GGA-PBE run on CoFe4B2P in I4/mcm finished: a-axis lattice constant = 5.349 angstrom, lattice parameter c = 10.48 angstrom
GGA-PBE run on wurtzite cadmium telluride in P63mc, -1% [0001] uniaxial strain finished: a-axis lattice constant = 4.689 angstrom, lattice parameter c = 7.589 angstrom, crystallographic density D_x = 5.517 g/cc, nearest-neighbor distance averaged over all atoms = 2.861 angstrom, shortest Te nearest-neighbour distance = 2.861 angstrom, longest Te–neighbour distance in the first coordination sphere = 2.863 angstrom [experiment: unstrained CdTe (hexagonal, P63mc): a = 4.57, c = 7.47 Å; unstrained CdTe (wurtzite, P63mc): density 5.9 g/cm³ (300 K)]
GGA-PBE run on germanium diselenide (GeSe2) in Fdd2 finished: a-axis lattice constant = 11.74 angstrom, lattice parameter b = 24.15 angstrom, lattice parameter c = 8.577 angstrom, crystallographic density D_x = 3.778 g/cc, nearest-neighbor distance averaged over all atoms = 2.396 angstrom, shortest Ge nearest-neighbour distance = 2.395 angstrom [experiment: GeSe2 (layered, α-GeS2 type, P21/c): density 4.39 g/cm³]
r²SCAN run on GeSb2Se2Te2 in Imm2, external pressure of 1 GPa finished: a-axis lattice constant = 5.764 angstrom, lattice parameter b = 5.988 angstrom, lattice parameter c = 11.89 angstrom, crystallographic density D_x = 5.900 g/cc, nearest-neighbor distance averaged over all atoms = 2.688 angstrom, shortest Se nearest-neighbour distance = 2.419 angstrom
GGA-PBEsol run on Ru-Ni-Cu compound RuNi2Cu2 in C2/m, biaxial ε_∥ = +3%, (100) plane finished: a-axis lattice constant = 8.022 angstrom, lattice parameter b = 3.653 angstrom, lattice parameter c = 5.830 angstrom, crystallographic density D_x = 9.811 g/cc, nearest-neighbor distance averaged over all atoms = 2.466 angstrom, shortest Ni nearest-neighbour distance = 2.485 angstrom
GGA-PBE run on titanium vanadium arsenide TiV2As in I4/mcm finished: a-axis lattice constant = 9.633 angstrom, lattice parameter c = 5.053 angstrom
GGA-PBEsol run on Hf-Mo-Pt compound HfMoPt8 in P-1 finished: a-axis lattice constant = 4.833 angstrom, lattice parameter b = 4.838 angstrom, lattice parameter c = 7.363 angstrom, crystallographic density D_x = 19.86 g/cc, nearest-neighbor distance averaged over all atoms = 2.744 angstrom, shortest Mo nearest-neighbour distance = 2.754 angstrom
PBE+D3(BJ) run on tetragonal PdBi2, -3.6% [110] uniaxial strain finished: a-axis lattice constant = 3.339 angstrom, lattice parameter c = 12.87 angstrom, crystallographic density D_x = 12.15 g/cc, nearest-neighbor distance averaged over all atoms = 2.918 angstrom, shortest Bi nearest-neighbour distance = 2.918 angstrom, longest Bi–neighbour distance in the first coordination sphere = 3.014 angstrom [experiment: unstrained PdBi2 (β, I4/mmm): a = 3.362, c = 12.983 Å, density 11.87 g/cm³ (X-ray density)]